Simulation summary

bare Ni(111), etch step XeF2(g) → F (on 3 Ni) + XeF (on 2 Ni) (XeF2 breaking its Xe-F bond), 0.83 nm² cell by rev-vdW-DF2//r2SCAN+rVV10 (remark: not checked against measurements) -> ΔE$_{rxn}$ (separated reactants → product) -1.99 eV
cubic Y2O3 (Ia-3), Ni on Y's site, charge +1, on the Y site with 6 O at 2.28 Å, atom: O with 1 Ni at 1.99 Å and 3 Y at 2.33 to 2.36 Å, 2.0 Å from the defect by HSE06 ΔSCF on r2SCAN geometries (remark: such values missed their lab check) -> O 1s binding energy shift with respect to the pristine bulk 0.23 eV
oxygen vacancy near the interface between amorphous Al$_2$O$_3$ and ZnO(11$\bar{2}$0), 5.6-Å depth into ZnO relative to interface 2, bonded to 4 Zn atoms by DFT-HSE06 (remark: one site in one model; shallow levels aren't counted) -> equilibrium trap charge state with the Fermi level at E$_v$ of ZnO 2 e, favored charge state under n-type-limit conditions, E$_F$ = E$_C$ of ZnO 0.00 e
BN (F-43m), Zn on B's site, net spin 2 μB at charge +1 and 1 μB at charge 0 by HISS (remark: such values missed their lab check) -> full width at half maximum of the emission band at 0 K for electron capture at charge +1 0.55 eV
Si$_2$H$_6$* → SiH$_3$SiH$_2$* + H* on the Si-terminated tetragonal MoSi$_2$(112) surface with 4.0 PF$_3$/nm² preadsorbed, A = 1.24 nm² by harmonic transition-state theory on optB88-vdW//rev-vdW-DF2 (remark: the same calculation in rev-vdW-DF2 missed its lab check on clean surfaces' barriers; the layer has a lower arrangement that the search missed; the surface itself rearranges; counts from the reactant's rearranged layer; the top may be too high, as its layer is in a higher form than the reactant's; the search may have missed a lower arrangement of the layer) -> common logarithm of the reaction probability per surface collision from the gas phase at 300 °C, layer blocking not included -3.1
metal-insulator-metal stack (amorphous ZrO$_2$, TiN(001) electrodes, O excess of 5.2 atoms/nm²), Ti atom (bonded to 3 O at 1.90 to 2.24 Å and 4 N at 2.01 to 2.64 Å; bonded to the added O; 0.5 Å outside the electrode's outer plane) at O on N's site (in the electrode's outer plane) in a stack by PBEsol ΔSCF on r2SCAN geometries (remark: atoms' shifts narrowly missed their lab check; one small model of the interface) -> Ti 2p3/2 XPS peak position in binding energy (E$_F$ = 0, calibrated to one measured peak) 456.64 eV, Ti 2p core-level shift relative to the mean binding energy inside the defect-free electrode 1.11 eV, initial-state (IS) core-level shift ΔE$_{IS}$ of Ti 2p, with the mean binding energy inside the electrode of the defect-free system taken as zero 1.14 eV, Ti 2p final-state shift vs. the mean peak position in the electrode interior in the absence of the defect -0.03 eV
Co at the Σ3 (112)[1-10] symmetric tilt grain boundary in fcc Ir, substituting for Ir, 1.38 solute atoms per nm² by PBEsol + Landauer transport (remark: the same calculation in r2SCAN missed its lab check on pure metals' clean boundaries; what a magnetic solute adds depends strongly on the functional; may not be converged) -> added area-specific resistance vs. the undoped boundary 0.032 fΩ m², resistance-area product 0.595 fΩ m², average probability of electron reflection 54.5 %, G/A (Landauer) 0.9162 ×10¹⁵ S/m²
Rh(100) with an adlayer of Cl atoms, A = 1.16 nm² by rev-vdW-DF2 (remark: at best metastable in rev-vdW-DF2; lies above a mixture of thinner and denser layers in rev-vdW-DF2) -> mean formation energy per adsorbate at 12.0 per nm², against Cl$_2$(g) -1.31 eV
a free-standing (0001) film of 7 cation layers cut from wurtzite (P63mc) GaN, 2×2 cell, with 3 × (OH⁻ added on the positive face and H⁺ added on the negative face), doped with 1 In for Ga per 35 Å² cell, dopants in the outermost cation layer at the polarization's negative face by LDA on r2SCAN+rVV10 geometries (remark: the same calculation in r2SCAN+rVV10 missed its lab check) -> ΔE$_{seg}$(In) relative to the middle of the film, < 0 if favorable -0.008 eV per In
α-cristobalite SiO$_2$(101) at a hydroxyl coverage of 4.9 nm⁻² (one OH per silanol Si), reaction O-H* + AlBr3 → O-AlBr2* + HBr (first ligand exchange), simulation cell of area 1.63 nm² by r2SCAN+rVV10 -> ZPE correction to the activation energy relative to the adsorbed state -0.01 eV, ΔE$_{ZPE}$ of the TS, referenced to infinitely separated reactants 0.02 eV, ZPE contribution to the adsorption energy of the intact reactant 0.03 eV, vibrational zero-point energy of the separated products relative to the separated reactants -0.09 eV
beta-Si$_3$N$_4$ (P6$_3$/m), mercury substituting for silicon (HgSi), charge 0, spin 1, about Cs symmetry, nucleus: N with 2 Si at 1.65 to 1.67 Å and 1 Hg at 2.04 Å, 3.45 Å from the atom with the most spin, mean of 2 alike by DD-PBE0 on HSE06 geometries -> isotropic part of the nitrogen-14 hyperfine tensor 2.05 MHz, nitrogen-14 anisotropic hyperfine parameter (A∥ − a)/2 2.18 MHz, ¹⁴N nuclear quadrupole coupling constant -2.20 MHz, atomic spin population (Voronoi partitioning) 0.081 electrons
Ge, aluminum-indium pair (AlGe–InGe), M$_{tot}$ = 0 μ_B at q = 0, M$_{tot}$ = 1 μ_B at q = -1 by DFT-HSE06 (remark: the pair isn't bound at some charges; the carrier changes its orbital on the way; such barriers missed their lab check, and real ones can be far lower) -> E$_b$ (Marcus), electron capture, q = 0 0.63 eV, Marcus barrier for hole capture in charge state -1 0.00 eV